{"formula": "IGZO", "sg": "P2/m", "case": "Ag diffusing interstitially, with its cations ordered, path: the lowest for long-range travel along one line, charge +1", "xc": "r2SCAN", "remark": "not checked against measurements", "migration energy barrier [eV]": 0.39}
{"formula": "Ti(NEtMe)4 adsorbed on α-cristobalite SiO2(101) with 4.9 single silanols per nm²", "case": "adsorbed without dissociation, 0.61/nm²", "xc": "r²SCAN+rVV10", "remark": "at best metastable, as a reacted form is lower in r2SCAN+rVV10", "net Bader charge of the adsorbate [e]": 0.16, "adsorbate-induced shift of the vacuum level [eV]": -1.02}